Computed values

We ran HSE06 on the complex formed by the carbon self-interstitial and substitutional vanadium on the silicon site in 4H-SiC (4H polytype, charge +2, spin 1/2, on the quasi-cubic site of Si, about Cs symmetry, nucleus: C with 2 C at 1.44 to 1.46 Å and 1 V at 1.78 Å, part of the defect, 1.78 Å from the atom with the most spin) and found that its isotropic ¹³C hyperfine coupling a is 20.1 MHz, its axial ¹³C hyperfine coupling b (A∥ = a + 2b) is 18.7 MHz, its net spin on the atom (in its Voronoi cell) is 0.192 electrons, its net s spin on the atom (in its PAW sphere) is 0.006 electrons and its net p spin on the atom (in its PAW sphere) is 0.097 electrons.